LiGdCl$_4$ (space group No. 88), (101) slab, Cl termination above Li, from the bulk band edges
functional: HSE06 hybrid DFT
ionization potential: 8.75 eV

(10-3) C₉H₄MnN₂O₄ surface (space group P2₁/c, No. 14), terminated by O (out of C₃ONH) over H (out of COH₂), C (out of MnC₂ON), CH (out of C₂OH), CO (out of C₂OH), MnCON (out of MnC₂ON), COH (out of COH₂), C₃ONH, 2 C, C₃NH (out of C₃ONH) and COH₂, from the bulk band edges
functional: r2SCAN+rVV10
ionization potential: 5.75 eV

CuGaSnS4 (space group I-4), (110) surface, ending in half a plane of GaS2 over CuSnS2, from the bulk band edges
functional: r2SCAN meta-GGA
ionization potential: 6.10 eV

Bi2O3 (space group P-421c), (110) surface, ending in O over Bi, from the bulk band edges
functional: HSE06 hybrid DFT
ionization potential: 5.95 eV

MgZn$_2$Se$_3$ (space group No. 9), (010) slab, MgZnSe$_2$ termination above Zn$_2$Se$_2$, from the bulk band edges
functional: HSE06 hybrid DFT
ionization potential: 6.43 eV

Sr$_3$CoRuO$_6$ (space group No. 15), (110) slab, Sr termination above O, from the bulk band edges
functional: r2SCAN+U
ionization potential: 2.73 eV

ordered Cd$_{0.5}$Zn$_{0.5}$O (space group No. 33), (110) slab, Cd termination above O, from the bulk band edges
functional: HSE06 hybrid DFT
ionization potential: 6.57 eV

Ba$_3$Se$_4$I$_2$ (space group No. 15), (110) slab, BaI termination above Se, from the bulk band edges
functional: HSE06 hybrid DFT
ionization potential: 4.65 eV

NaGaBr$_4$ (space group No. 62), (010) slab, a half layer of Br termination above NaGaBr$_2$, from the bulk band edges
functional: r2SCAN+rVV10
ionization potential: 7.64 eV

trigonal Y$_2$O$_2$S, (10$\bar{1}$0) slab, a half layer of S termination above YO, from the bulk band edges
functional: r2SCAN meta-GGA
ionization potential: 6.24 eV

topaz (Al$_2$SiO$_4$F$_2$), (110) slab, a half layer of O termination above Al, O, O, SiF$_2$, AlO, AlO, SiF$_2$, O, O, Al, 2 O and Al, from the bulk band edges
functional: HSE06 hybrid DFT
ionization potential: 9.01 eV

Ca$_3$In$_2$As$_4$ (space group No. 58), (110) slab, As termination above In, Ca and As, from the bulk band edges
functional: r2SCAN+rVV10
ionization potential: 4.51 eV

Sr$_2$CuF$_6$ (space group No. 64), (001) slab, a half layer of F termination above 2 F and Sr$_2$Cu, from the bulk band edges
functional: r2SCAN meta-GGA
ionization potential: 7.13 eV

Ge$_7$Si$_{25}$ (space group No. 1), (001) slab, Ge$_3$Si termination above 4 Si, from the bulk band edges
functional: HSE06 hybrid DFT
ionization potential: 5.10 eV

Zn2SnSiP4 (space group I-4), (110) surface, ending in P over ZnSi, from the bulk band edges
functional: r2SCAN meta-GGA
ionization potential: 5.66 eV

Er(OH)$_3$ (space group No. 176), (10$\bar{1}$0) slab, O termination above 2 H, from the bulk band edges
functional: r2SCAN meta-GGA
remark: 4f levels left out
ionization potential: 5.80 eV

aeschynite-type CaTa$_2$O$_6$, (201) slab, 2 O termination above 2 O and Ca, from the bulk band edges
functional: r2SCAN meta-GGA
ionization potential: 6.81 eV

Mg$_2$Mo$_3$O$_8$ (space group No. 186), (10$\bar{1}$0) slab, a half layer of O termination above O, from the bulk band edges
functional: HSE06 hybrid DFT
ionization potential: 7.13 eV

BaAgSF (space group No. 129), (101) slab, S termination above AgF, from the bulk band edges
functional: HSE06 hybrid DFT
ionization potential: 5.50 eV

SiO$_2$ (space group No. 12), (130) slab, O termination above Si, from the bulk band edges
functional: HSE06 hybrid DFT
ionization potential: 9.44 eV
experimental value: SiO2 (amorphous): ionisation energy 9.4 eV

Ca$_3$Si$_2$P$_4$ (space group No. 14), (100) slab, Ca (out of CaSi) termination above a half layer of P, Si, 2 Ca, Si (out of CaSi) and P, from the bulk band edges
functional: HSE06 hybrid DFT
ionization potential: 2.00 eV

ordered Mg$_{0.25}$Cd$_{0.5}$Zn$_{0.25}$Te (space group No. 82), (102) slab, MgCd$_2$ZnTe$_3$ termination above Te, from the bulk band edges
functional: HSE06 hybrid DFT
ionization potential: 5.90 eV

CdZn4Se4S (space group Imm2), (010) surface, ending in Zn over Se, Se, Zn and CdS, from the bulk band edges
functional: HSE06 hybrid DFT
ionization potential: 6.34 eV

BaLaAgSe2S (space group Cmcm), (001) surface, ending in half a plane of BaAgS over Se, from the bulk band edges
functional: r2SCAN+rVV10
ionization potential: 4.77 eV